Computed values

PBE+D3(BJ) gives AgAuBr2 (P3m1) (at 2 GPa) an atomic volume of 25 Å³ per atom.